Calculated properties

- LaLuAl2O6 [R3]: DFT (PBE) (remark: doubtful) hole conductivity effective mass (directional harmonic mean) 1.633 m0
- aluminum(III) oxide [#160], (11-20) face, film thickness 6.0 Å: AM05 ionization potential 6.8 eV
- willemite-II trisilicon tetranitride [#220], neutral Si-on-N antisite defect, calculated in a cell of 28 atoms: DFT (PBEsol) mean radial displacement of the defect's first coordination shell (positive outward) 0.326 angstrom, max. displacement of host atoms 0.327 angstrom
- rhombohedral Sb2Te3 [R-3m], sheet, 2 layers: r2SCAN+D4 electron band mass 0.10 m0
- rutile-type ruthenia, (001) face, film thickness 7.7 Å: optB88-vdW surface energy γ 2.1 J/m2
- wurtzite zinc monoxide, N substitutional on O, 25% N substitution: DFT (LDA) (remark: doubtful) net spin magnetisation per cell 0.190 Bohr magnetons, largest local magnetic moment (spin contribution) 0.094 Bohr magnetons
- Ge5SiN8 [#6], Ga substitutional on Ge (site 5 of 5), 1 of 10 replaced: DFT (PBE) unit-cell edge length a 8.084 angstrom, cell length b 3.082 angstrom, lattice parameter c 8.105 angstrom, average distance from the dopant site to its 4 nearest neighbors 1.889 angstrom, change in average atomic volume 0.962 %
- rutile WO2 [P42/mnm], (001) surface, 5.3 Å film: DFT (PBE) density of electronic states g(E) within roughly 0.2 eV on either side of the Fermi level 0.186 states/eV per atom
- tellurium, (100)-oriented film, thickness ~11 Å, Se replacing the outermost Te atoms: r2SCAN+D3(BJ)+SOC (remark: doubtful) density of electronic states g(E) within roughly 0.2 eV on either side of the Fermi level 0.445 states/eV per atom
- TiS3 [P21/m], sheet, 1 layer: PBE+D3(BJ) ionization potential 5.4 eV
- LuLaTe6 [#38]: PBE+D3(BJ) unit-cell edge length a 4.317 angstrom, cell length b 4.314 angstrom, lattice parameter c 25.53 angstrom, crystallographic density D_x 7.540 g/cm^3, avg. NN distance r_NN 3.107 angstrom, mean interlayer spacing ⟨d⟩ 12.77 angstrom
- δ-hafnium(III) nitride, (001) face, film thickness 9.1 Å: DFT (PBE) surface energy γ 1.5 J/m2
- alpha-cobalt metal [#194], substitutional Zn, 2.78% Zn substitution: DFT (r2SCAN) density of electronic states g(E) within roughly 0.4 eV on either side of the Fermi level 0.810 states/eV per atom, spin polarization near the Fermi level -65.12 %, net spin magnetisation per cell 59.23 Bohr magnetons, largest local magnetic moment (spin contribution) 1.845 Bohr magnetons
- WSTe [#164]: HSE06@PBE computed smallest direct gap 2.049 eV
- In5As3Sb2 [#160], (11-20) face, film thickness 8.9 Å: DFT (PBEsol) avg. NN distance r_NN 2.663 angstrom, slab thickness between the outermost nuclei 7.685 angstrom, closest atom–atom distance 2.613 angstrom
- hexagonal La2O3 [P-3m1], (001) surface, 12.1 Å film: DFT (PBEsol) ionization potential 5.6 eV
- rubidium(I) oxide [#166], (10-11) face, film thickness 7.3 Å: DFT (PBE) computed energy band gap 0.4 eV
- InGaAl2N4 [Pm], Sn substituting for Ga, 1 in 4: DFT (PBEsol) unit-cell edge length a 5.298 angstrom, cell length b 3.246 angstrom, lattice parameter c 5.655 angstrom, average distance from the dopant site to its 4 nearest neighbors 2.128 angstrom, change in average atomic volume 2.705 %
- Fe3Co2Ni [#164], (11-20) face, film thickness 4.0 Å: DFT (PBE) surface energy γ 2.0 J/m2
- diamond-cubic germanium, neutral H interstitial, calculated in a cell of 54 atoms: DFT (PBEsol) max. displacement of host atoms 0.440 angstrom
- YScNb2O8 [P2]: SevenNet-0+D3(BJ) (machine-learned potential) polycrystalline shear modulus in the Voigt-Reuss-Hill approximation 36.89 GPa, modulus of elasticity (Hill average) 98.81 GPa, maximum zone-centre phonon frequency ω_max of the modelled cell 782.7 cm⁻¹, Poisson's ratio (Voigt–Reuss–Hill average) 0.339, v_L (polycrystal) 5.490 km/s, polycrystalline shear wave velocity 2.709 km/s
- In2BP2As [I-4m2], neutral As-on-B antisite, 30-atom cell: DFT (PBEsol) (remark: doubtful) density of electronic states g(E) within roughly 0.4 eV on either side of the Fermi level 0.254 states/eV per atom
- CrFe2Al [Fm-3m], neutral Cr-on-Fe antisite, 32-atom cell: DFT (PBEsol) net spin magnetisation per cell 0.012 Bohr magnetons, largest local magnetic moment (spin contribution) 0.003 Bohr magnetons
- W4Se5Te3 [#156], I substitutional on Se (site 3 of 5), 6.67% I substitution: PBE+D3(BJ) computed highest occupied to lowest unoccupied eigenvalue gap 0.000 eV